When a surface Si atom (bonded to 3 Si, and to Mo of the adsorbate; 0.4 Å below the adsorbate-free surface's top heavy atom) beside reacted MoO2Cl2 (split into ClMoO2 (on Si) and Cl (on Si)) on p(2×2) asymmetric-dimer reconstruction of clean Si(100) (areal coverage of 0.85 per square nanometer) is calculated with r2SCAN on r2SCAN+rVV10 geometries (remark: other products may be lower), the Bader charge of Si (ground state) is 0.04 e and the Bader charge of Si (with the core hole, counting its charge) is -1.26 e. When a Si atom (bonded to 2 H and 2 N, and to Si and 2 Ti of the surface) of intact adsorbed SiH2(NHtBu)2 on clean (001)-oriented C54 TiSi₂ surface (areal coverage of 0.64 per square nanometer) is calculated with r2SCAN on r2SCAN+rVV10 geometries (remark: the thin slab distorts; the surface is metastable, as it has a lower form; at best metastable, as a reacted form is lower), the Bader charge of Si (ground state) is 2.24 e, the Bader charge of Si (with the core hole, counting its charge) is 1.35 e and the adsorbate's gain of Bader electrons with the core hole (which overstates the charge transfer) is 1.14. We ran r2SCAN on r2SCAN+rVV10 geometries on a Si atom (in SiH2; bonded to 2 H, and to 2 O of the surface) of the adsorbed product of the step SiH3* → SiH2* + H* (earlier: SiH3(NiPr2) dissociates at its bond to NiPr2) on ZnO(101̄0) (wurtzite, clean surface) (areal coverage of 0.75 per square nanometer) (remark: the product may have lower forms) and found that its Bader charge of Si (ground state) is 2.92 e, its Bader charge of Si (with the core hole, counting its charge) is 2.56 e and its adsorbate's gain of Bader electrons with the core hole (which overstates the charge transfer) is 0.52. We ran r2SCAN on r2SCAN+rVV10 geometries on a Si atom (in C6H18ClInSbSi2; bonded to 3 C and Sb; one of 2 alike) of the adsorbed product of the step O-InCl2* + Sb(SiMe3)3 → O-InCl(Sb(SiMe3)2)* + SiMe3Cl (earlier: InCl3 monomer binds at O-H and loses Cl as HCl) on α-cristobalite SiO2(101) with 4.9 single silanols per nm² (coverage 0.61 per nm²) (remark: the product may have lower forms; less sure, as electrons probably drifted into a level that the hole pulls down) and found that its Bader charge of Si (with the core hole, counting its charge) is 1.22 e and its adsorbate's gain of Bader electrons with the core hole (which overstates the charge transfer) is 0.09. We ran r²SCAN on a Cl dopant on a C site in 4H-carborundum (4H phase, q = +1, C lattice site with 4 C–Si distances of 1.88–1.90 Å) (remark: the ground state's spin is unsure) and found that its Bader charge of Si (one atom 2.2 Å from the defect's centre) is 2.71 e, its Bader charge of Si (mean over 2 atoms 2.3 Å from the defect's centre) is 2.70 e, its Bader charge of Si (one atom 2.6 Å from the defect's centre) is 1.96 e, its Bader charge of C (mean over 4 atoms 3.1 Å from the defect's centre, the lower in value of 2 sorts there) is -2.78 e and its Bader charge of C (mean over 8 atoms 3.1 Å from the defect's centre, the higher in value of 2 sorts there) is -2.73 e. When a surface Si atom (bonded to 3 Ge, and to Ti of the adsorbate; 0.1 Å above the adsorbate-free surface's top heavy atom) beside the adsorbed product of the step Si-H* + Ti(OiPr)4 → Si-Ti(OiPr)3* + iPrOH on hydrogen-passivated Si₀.₅Ge₀.₅(100)-2×1 surface (one H on each dimer atom) (areal coverage of 0.82 per square nanometer) is calculated with r2SCAN on r2SCAN+rVV10 geometries (remark: one random arrangement of the alloy; the product may have lower forms), the Bader charge of Si (ground state) is 0.07 e and the Bader charge of Si (with the core hole, counting its charge) is -0.71 e. When a Si atom (bonded to 2 H and 2 N) of intact adsorbed SiH2(NMe2)2 on (111) surface of iridium with 25% of its fcc hollows occupied by oxygen in a 2×2 superstructure (areal coverage of 0.98 per square nanometer) is calculated with r2SCAN on r2SCAN+rVV10 geometries (remark: at best metastable, as a reacted form is lower), the Bader charge of Si (ground state) is 2.81 e, the Bader charge of Si (with the core hole, counting its charge) is 2.24 e and the adsorbate's gain of Bader electrons with the core hole (which overstates the charge transfer) is 0.58. We ran r2SCAN on r2SCAN+rVV10 geometries on a surface Si atom (bonded to 3 N, and to F of the adsorbate; 0.2 Å below the adsorbate-free surface's top heavy atom; one of 2 alike) beside reacted CHF3 (split into CHF (on N) and 2 × F (on Si)) on bare β-Si3N4(0001) (coverage 0.67 per nm²) (remark: the surface is metastable, as it has a lower form; other products may be lower) and found that its Bader charge of Si (ground state) is 3.11 e, its Bader charge of Si (with the core hole, counting its charge) is 3.16 e and its range of the initial-state Si 2p3/2 shifts over the like atoms (highest less lowest) is 0.12 eV. When an oxygen divacancy in hafnon (hafnium(IV) silicate) (charge +2, atom: Si with 2 O at 1.61 Å, 1.6 Å from the defect) is calculated with r²SCAN (remark: the vacancy's electrons may be shared out unevenly), the Bader charge of Si (ground state) is 1.63 e and the change in the Bader charge of Si (from the perfect crystal) is -1.56 e. We ran r²SCAN on F on O's site next to Si on La's site in hexagonal La2O3 (P-3m1) (charge +2, on the O site with 6 La at 2.73 Å, atom: Si with 4 O at 1.65 to 1.68 Å, part of the defect) and found that its Bader charge of Si (ground state) is 3.15 e.